| compound | system | method | remark | result |
|---|---|---|---|---|
| fluorine-on-oxygen substitutional defect in amorphous indium-gallium-zinc oxide (In:Ga:Zn molar ratio of 2:3:1) | Fermi energy set to the CBM, with respect to ½F2 and ½O2 | DD-PBE0 | a learned potential made the glass; not checked against measurements | standard deviation over sites of the formation energy (charge +1) 0.42 eV |
| an O vacancy in amorphous In-Hf oxide (In:Hf = 5:1) | Fermi level at the conduction band minimum, against ½O2 | HISS | a learned potential made the glass; not checked against measurements; some of its traps are shallow in r2SCAN, and may ionise in a larger cell | standard deviation over sites of the formation energy (charge 0) 0.55 eV |
| chlorine-on-oxygen substitutional defect in amorphous indium-gallium-zinc oxide (In:Ga:Zn molar ratio of 5:1:6) | Fermi energy set to the CBM, with respect to ½Cl2 and ½O2 | hybrid DFT (HSE06) | a learned potential made the glass; not checked against measurements; the sites that gave a value needn't be typical; some sites trap no further electrons; some of its traps are shallow in r2SCAN, and may ionise in a larger cell | standard deviation over sites of the formation energy (charge -1) 0.42 eV |